* gas-phase dissociative ionization e⁻ + BMe3(PH3) → BMe3⁺ + PH3 + 2 e⁻: r²SCAN-D4//ωB97X-D3(BJ) (remark: not checked against measurements) thermodynamic energy threshold E_thr at 0 K 9.55 eV